DFT results

[DD-PBE0 on HSE06 geometries] magnesium monoxide, substitutional lithium on the magnesium site, defect charge 0, spin state S = 1/2, local symmetry close to C_4v (remark: HSE06, which gave the structure, may spread the hole too far): combined contribution of all lithium atoms to the net spin magnetisation = 0.00 electrons, combined contribution of all magnesium atoms to the net spin magnetisation = -0.02 electrons, combined contribution of all oxygen atoms to the net spin magnetisation = 1.02 electrons